When LiCa2AlGe2 [P3m1, no. 156] is calculated with r2SCAN meta-GGA, the enthalpy of formation is -0.54 eV per atom.
When LiMnH3 [Pm-3m, no. 221] is calculated with r2SCAN meta-GGA, the density is 2.62 g/cm3, the cohesive energy per atom is 2.51 eV per atom and the DOS at E_F is 0.24 per eV per atom.
When CsLaYCl7 [Cmcm] is calculated with r2SCAN+rVV10, the enthalpy of formation is -2.68 eV per atom.
We ran r2SCAN meta-GGA on Rb2Mn2CrS4 [Ima2] and found that its magnetic moment is 0.00 Bohr magnetons per atom.
When HfCoP [Pnma, no. 62] is calculated with r2SCAN meta-GGA, the density is 11.10 g/cm3, the cohesive energy per atom is 5.92 eV per atom and the DOS at E_F is 0.10 per eV per atom.
We ran r2SCAN+rVV10 on Tl2BaGeTe4 [I-42m, no. 121] and found that its calculated smallest direct gap is 0.54 eV.
We ran r2SCAN+U on LiTiO2 [I4_1/a, no. 88] and found that its enthalpy of formation is -2.84 eV per atom.
When Bi2Mn2Se5 [P-3m1, no. 164] is calculated with r2SCAN+rVV10, the enthalpy of formation is -0.63 eV per atom.
When KLi2LaAs2 [P-3m1, no. 164] is calculated with r2SCAN with spin-orbit coupling, the r²SCAN valence-band split-off gap Δ_so is 0.246 eV, the valence-band-edge spin splitting calculated with r²SCAN is 0.000 meV, the valence-band-edge Rashba constant calculated with r²SCAN is 0.00 eV Å, the spin splitting at the bottom of the conduction band with the r2SCAN meta-GGA is 0.000 meV and the r2SCAN Rashba coefficient α_R at the CBM is 0.00 eV Å.
When Mn2Ge3O8 [R-3m, no. 166] is calculated with r2SCAN+U+rVV10, the density is 5.45 g/cm3 and the decomposition energy (negative if stable) is 24 meV atom⁻¹.
When inverse perovskite strontium lithium hydride is calculated with DFT (PBE), the magnetic moment is 0.00 Bohr magnetons per atom.
When vanadium monosulfide (VS) [Cmcm, no. 63] is calculated with r2SCAN+D4, the density is 4.44 g/cm3 and the decomposition energy (negative if stable) is 5 meV atom⁻¹. Experiment gives VS (phase not stated) a density of 4.89 g/cm³.